First-principles data

Formula & Space group & System & Method & Remark & Result \\
\hline
Zn$_{2}$Ga$_{3}$In$_{3}$ & C2/m, monoclinic & - & HSE06 hybrid DFT & - & density of states within about 0.4 eV of the Fermi level 0.336 states/eV per atom \\
PbCdSn$_{2}$Te$_{4}$ & C2/m, monoclinic & - & DFT (PBEsol) & - & formation energy -0.29 eV/atom \\
Ti2SiAsTe2 & P-4m2 & - & rVV10 & - & lowest optical phonon at the zone centre (negative if imaginary) 65.09 cm⁻¹ \\
Mn$_{2}$CoAl(1 1 0) & P4mm, tetragonal & 4.0 Å thick film & BEEF-vdW & - & density of states within about 0.2 eV of the Fermi level 0.914 states/eV per atom; largest spin moment on one atom 3.548 μB \\
Sc$_{3}$Ge$_{4}$ & Cmcm, orthorhombic & - & r2SCAN+rVV10 & - & density of states within about 0.4 eV of the Fermi level 0.330 states/eV per atom \\
tetragonal Zn$_{3}$P$_{2}$ & - & tellurium substitutional on phosphorus (TeP) (site 1 of 3), substitution level 1/16 & r2SCAN meta-GGA & - & lattice constant a 8.098 Å; lattice constant c 11.39 Å; mean distance from the doped site to its 4 nearest neighbours 2.649 Å; change in volume per atom 2.156 % \\
Ta$_{4}$Mo(10$\bar{1}$1) & R$\bar{3}$m, rhombohedral & 11.5 Å thick film & HSE06 hybrid DFT & - & density of states within about 0.2 eV of the Fermi level 0.677 states/eV per atom \\
La$_{3}$CoAl$_{3}$Sn$_{2}$ & P31m, trigonal & neutral cobalt on the lanthanum site (CoLa), 27 atoms per supercell, pure elements as reference & PET-OMat-S (machine-learned potential) & - & formation energy 3.24 eV \\
CaLa$_{2}$Zn & P4mm, tetragonal & neutral lanthanum on the calcium site (LaCa), 32 atoms per supercell & r2SCAN+D3(BJ)-ATM+SOC & - & density of states within about 0.4 eV of the Fermi level 1.125 states/eV per atom \\
Hf$_{6}$ZnSn$_{2}$ & P$\bar{6}$2m, hexagonal & - & optB86b-vdW & - & density of states within about 0.2 eV of the Fermi level 0.814 states/eV per atom \\
CaPdAuAg(1 0 0) & I$\bar{4}$m2, tetragonal & 4.2 Å thick film & PET-OMat-S (machine-learned potential) & - & surface energy 0.75 J/m2 \\
ZrPd$_{7}$As$_{2}$ & I4/mmm, tetragonal & - & r2SCAN meta-GGA & - & density of states within about 0.2 eV of the Fermi level 0.410 states/eV per atom \\
MnPdNiGa & I$\bar{4}$m2, tetragonal & - & DFT (PBEsol) & - & magnetic moment 1.01 μB/atom \\
Mg$_{3}$La$_{2}$Pd$_{2}$(1 0 0) & C2/m, monoclinic & 9.6 Å thick film & DFT (PBEsol) & - & work function 3.03 eV \\
Ir$_{4}$CuNi$_{3}$ & Fmm2, orthorhombic & - & DFT-LDA & doubtful: it includes the strain energy of another functional's geometry & energy of mixing from IrNi and IrCu in the Pmmn structure 8.964 meV/atom \\
TiTaCo$_{2}$Al$_{4}$ & Pmm2, orthorhombic & neutral vacancy on the tantalum sublattice (VTa), 32 atoms per supercell & HSEsol+SOC & - & density of states within about 0.4 eV of the Fermi level 0.300 states/eV per atom \\
W$_{2}$TiVO$_{8}$ & Imm2, orthorhombic & neutral oxygen interstitial (O$_\text{i}$), 36 atoms per supercell, pure elements as reference & HSE06 hybrid DFT & doubtful: it includes the strain energy of another functional's geometry & formation energy -2.75 eV \\
Hf5In & P4/mmm & (110) surface, 8.8 Å film & r2SCAN meta-GGA & - & work function 3.92 eV \\
Ru$_{3}$CoAl$_{4}$(1 0 0) & I4/mmm, tetragonal & 8.3 Å thick film & HSE06 hybrid DFT & - & density of states within about 0.2 eV of the Fermi level 0.377 states/eV per atom \\
KSrBrI2 & Cmcm & neutral I vacancy, 30-atom cell & r2SCAN meta-GGA & - & net spin moment of the cell 1 μB; largest spin moment on one atom 0.066 μB \\
Nb$_{2}$RhCo$_{2}$ & P4/mbm, tetragonal & neutral niobium on the rhodium site (NbRh), 30 atoms per supercell, pure elements as reference & AM05 & doubtful: it includes the strain energy of another functional's geometry & formation energy 0.59 eV \\
MnPdS$_{2}$(11$\bar{2}$0) & R$\bar{3}$m, rhombohedral & 6.2 Å thick film & DFT (PBEsol) & - & magnetic moment 0.57 μB/atom \\
AgCuSn & F$\bar{4}$3m, cubic & - & HSE12s & - & theoretical band gap 0.00 eV \\
CrSCl & P3m1 & sheet, 3 layers & HISS & - & theoretical band gap 1.96 eV \\
La8SbAs4S3 & R-3m & - & MACE-MPA-0 (machine-learned potential) & - & bulk modulus 67 GPa \\
Pb$_{6}$SnS$_{7}$ & Immm, orthorhombic & chlorine substitutional on sulfur (ClS) (site 4 of 4), substitution level 1/14 & r2SCAN+SOC & doubtful & substitution energy -0.40 eV \\
Cs$_{2}$OsO$_{2}$Cl$_{4}$(1 0 0) & I4/mmm, tetragonal & 7.2 Å thick film & HSE06 hybrid DFT & - & theoretical band gap 3.44 eV \\
CoNi$_{4}$Si$_{10}$ & C2/m, monoclinic & neutral cobalt on the silicon site (CoSi) (site 3 of 5), 45 atoms per supercell & r2SCAN meta-GGA & - & mean outward shift of the defect site's first shell of neighbours 0.119 Å; largest shift of a host atom 0.142 Å \\
LiAl$_{2}$In$_{3}$S$_{4}$Se$_{4}$ & P$\bar{4}$, tetragonal & - & HSE06 hybrid DFT & - & volume 25.2 Å³/atom \\
Ta$_{3}$Mo & Pmma, orthorhombic & neutral vacancy on the tantalum sublattice (VTa) (site 1 of 3), 32-atom cell, Mo-rich growth conditions & SCAN+rVV10 & doubtful: it includes the strain energy of another functional's geometry & formation energy 4.64 eV \\
Mo$_{2}$S$_{3}$Te & Cm, monoclinic & - & rev-vdW-DF2 & - & theoretical band gap 0.67 eV \\
CuNi$_{3}$Sn$_{2}$Sb & Cm, monoclinic & - & SevenNet-l3i5 (machine-learned potential) & - & formation energy -0.16 eV/atom \\